Simulation summary

DD-RSH-CAM predicts that B_Zr in ordered Hf0.5Zr0.5O2 in P-1, triclinic (ordered phase of the alloy) has a minimum B–O interatomic distance in charge state +3 of 1.37 Å, an off-centre displacement of the B atom at charge +3 of 1.32 Å, a minimum B–O interatomic distance in charge state 0 of 1.36 Å, an off-centre displacement of the B atom at charge 0 of 1.31 Å, a minimum B–O interatomic distance in charge state -1 of 1.36 Å and an off-centre displacement of the B atom at charge -1 of 1.29 Å.
r²SCAN predicts that B_i in alpha-quartz GeO2 has a minimum B–O interatomic distance in charge state +3 of 1.34 Å and a minimum B–O interatomic distance in charge state -1 of 1.32 Å.
r²SCAN predicts that B_In in GaInO4Zn in R3m, rhombohedral (remark: this charge state isn't settled) has a minimum B–O interatomic distance in charge state +3 of 1.48 Å and an off-centre displacement of the B atom at charge +3 of 0.76 Å.
r²SCAN predicts that B on Cu's site in Cu2O in Pn-3m has a minimum B–O interatomic distance in charge state +2 of 1.38 Å, an off-centre displacement of the B atom at charge +2 of 0.72 Å, a minimum B–O interatomic distance in charge state +1 of 1.41 Å, an off-centre displacement of the B atom at charge +1 of 0.67 Å, a minimum B–O interatomic distance in charge state 0 of 1.42 Å and an off-centre displacement of the B atom at charge 0 of 0.53 Å.